Simulation summary

formula  symmetry  functional  remark  result
Ba3Cu2Si4  C2/m  r²SCAN  metallic, and in good metals electrons carry most of the heat  bulk-to-shear modulus ratio 1.68; compressional wave velocity 4.60 km/s; transverse sound velocity 2.65 km/s; mean sound velocity vm 2.94 km/s; Debye characteristic temperature 298 K; κL,min 0.64 W/m·K
Y2NiSn4  Amm2  r²SCAN  -  imaginary part of the interband dielectric function at 3 eV 16; imaginary part of the interband dielectric function at 5 eV 9.1
NH4SmHP3O10  P-1  r2SCAN+rVV10 shifted to the HSE06 gap  4f levels left out  direct absorption onset at α = 1 μm⁻¹ 8.20 eV; calculated absorption onset relative to the band gap 0.71 eV; direct absorption onset at α = 10 μm⁻¹ 8.68 eV; linear absorption coefficient (direct transitions, 589 nm) 0.00 per μm; limiting efficiency of a 0.5-micrometre-thick solar cell based on the direct absorption spectrum 0.0 %
InICl2  C2/m  r2SCAN+rVV10  -  atomic volume 30.7 Å³ per atom
Ca2MgIn9  P4/mmm  r²SCAN  -  CIE 1976 lightness 94; CIELAB a* (+ red, − green) -1; yellowness (b*) 2; C*ab 2
Mn3OF5  C2/m  r2SCAN+U  -  energy above the convex hull 21 meV/atom; density 4.08 g/cm^3
Ca2Ti3O8  C2/m  r²SCAN  -  bulk modulus B0 141 GPa
Ba2Sc2Bi2As  I4/mmm  r2SCAN+rVV10  -  average Bader charge of Ba 1.21 e; average Bader charge of Sc 1.54 e; average Bader charge of Bi -1.77 e; average Bader charge of As -1.94 e
Mg4As3  I-43d  HSE06  -  calculated VBM–CBM gap 0.00 eV
Ag3RuCl8  C222  r2SCAN+rVV10  -  plasma energy ħω_p 1.66 eV; root-mean-square Fermi velocity 2.44 ×10⁵ m/s; resistivity–mean free path product (ρλ) 50.2 ×10⁻¹⁶ Ω m²; min. plasma freq. 0.40 eV; plasma frequency along the direction where it is highest 2.32 eV; best-axis ρλ 25.7 ×10⁻¹⁶ Ω m²
YZn2Si2  I4/mmm  r²SCAN  -  imaginary part of the interband dielectric function at 0.5 eV 26; imaginary part of the interband dielectric function at 0.75 eV 30; imaginary part of the interband dielectric function at 1 eV 30; imaginary part of the interband dielectric function at 1.25 eV 28; imaginary part of the interband dielectric function at 1.5 eV 28; imaginary part of the interband dielectric function at 2 eV 22
Rb4TlCl5  I4/m  r2SCAN+rVV10  -  bulk modulus B0 20 GPa
ScIr2Al  P4/mmm  r²SCAN  -  enthalpy of formation -1.07 eV/atom
Ga4NbO8  C2/m  r²SCAN  -  bulk modulus B0 165 GPa
Mn2Rh3Sb  P-3m1  r²SCAN  -  11 component of the elastic stiffness tensor in Voigt notation 311 GPa; 12 component of the elastic stiffness tensor in Voigt notation 132 GPa; 13 component of the elastic stiffness tensor in Voigt notation 118 GPa; 33 component of the elastic stiffness tensor in Voigt notation 321 GPa; 44 component of the elastic stiffness tensor in Voigt notation 69.4 GPa; 14 component of the elastic stiffness tensor in Voigt notation -27.2 GPa
Rb3KBr4  Cmmm  r2SCAN+rVV10  -  K–Br nearest-neighbor distance 3.33 angstrom; Rb–Br nearest-neighbor distance 3.39 angstrom
ErPS  Pnma  r²SCAN  -  shear modulus 60.0 GPa; E-modulus 147 GPa; Poisson's ratio (μ) 0.23; density 6.60 g/cm^3; bulk modulus (K) 90.5 GPa; universal anisotropy index A^U 0.39
YGaSi  Imma  r²SCAN  -  Vzz at the Y nucleus 1.57 ×10²¹ V/m²; ηQ(Y) 0.16; Vzz at the Ga nucleus -0.76 ×10²¹ V/m²; ηQ(Ga) 0.67; magnitude of the Ga quadrupole coupling constant 3.15 MHz; highest ν_NQR(Ga) 1.69 MHz
AlPO4-31  R-3  r²SCAN  -  15 component of the elastic stiffness tensor in Voigt notation -4.9 GPa
BiCoTeO6  P-31c  r2SCAN+U shifted to the HSE06 gap  -  n∞ 2.24; ion-clamped dielectric constant 5.02; n at 589 nm 2.34; birefringence Δn at long wavelengths 0.039; Δn at 589 nm 0.044; Abbe number (νd) 17
CoP2O6  C2/c  r2SCAN+U shifted to the HSE06 gap  -  n(589 nm) at 8° from c 1.65; index of refraction for b-polarized light (589 nm) 1.68; n (λ = 589 nm, E nearly ⊥ bc) 1.69
TlLa3O6  Cmc21  r2SCAN shifted to the HSE06 gap  -  n∞ 2.08; ion-clamped dielectric constant 4.34; n at 589 nm 2.16; birefringence Δn at long wavelengths 0.126; Δn at 589 nm 0.153; Abbe number (νd) 18
trisodium nitride  Pnma  r²SCAN  -  imaginary part of the interband dielectric function at 3 eV 5.9; imaginary part of the interband dielectric function at 5 eV 2.1
MnAuZn  I4mm  r²SCAN  -  magnetisation μ0M 1.09 T; degree of spin polarisation at the Fermi energy 20 %